Within a calculation of effective masses (r2SCAN on HSE06's structure, without spin-orbit coupling), orthorhombic Ba2 O5 W1 (space group Pnma) is found to have a VB1–VB2 splitting at the VBM of 0.08 eV.

orthorhombic K2 Mg1 O4 Si1 (space group Pca21) was studied in a calculation of effective masses (r2SCAN on HSE06's structure, without spin-orbit coupling), where its VB1–VB2 splitting at the VBM equals 0.03 eV.

Within r²SCAN, tetradymite (Bi2Te2S) is found to have a VB1–VB2 splitting at the VBM of 0.87 eV.

monoclinic Ag2 O4 Si1 Zn1 (space group Pc) was studied in a calculation of effective masses (r2SCAN on HSE06's structure, without spin-orbit coupling), where its VB1–VB2 splitting at the VBM equals 0.10 eV.

Within a calculation of effective masses (r2SCAN on HSE06's structure, without spin-orbit coupling), monoclinic Ga1 O3 Ta1 (space group C2/m) is found to have a VB1–VB2 splitting at the VBM of 1.01 eV.